Calculated properties

We ran DFT-r2SCAN on D022 titanium trialuminide (#139) and found that its E_form is -0.4 eV/atom. Experimentally, it has a formation enthalpy of -146.4 kJ/mol, or -0.3793 eV/atom (DO22, 298 K). We ran DFT-r2SCAN on LaAlSi (#109) and found that its E_form is -0.7 eV/atom. When RbAg3Te2 (#2) is calculated with r2SCAN+rVV10, the E_form is -0.5 eV/atom. When Y2FeC2 (Pnma) is calculated with DFT-r2SCAN, the E_form is -0.3 eV/atom. We ran DFT-PBE on LiTlS2 (#122) and found that its E_form is -0.6 eV/atom. When Zr2NiC2 (#139) is calculated with DFT-r2SCAN, the E_form is -0.7 eV/atom. When half-Heusler MgCuBi is calculated with DFT-r2SCAN, the E_form is -0.2 eV/atom. When Y2BiO3Br3 (#59) is calculated with r2SCAN+rVV10, the E_form is -2.6 eV/atom.